Simulation summary

r2SCAN+rVV10 gives Y4TeS2 (R-3m) a σ_abs/V for a small spherical nanoparticle in water at λ = 400–700 nm of 27 μm²/μm³ and a σ_abs/V for a small spherical nanoparticle in water at λ = 700–1350 nm of 7.9 μm²/μm³.
r²SCAN gives the strontium magnesium silicide SrMg2Si2 (P21/m, #11) a σ_abs/V for a small spherical nanoparticle in water at λ = 400–700 nm of 8.3 μm²/μm³ and a σ_abs/V for a small spherical nanoparticle in water at λ = 700–1350 nm of 4.6 μm²/μm³.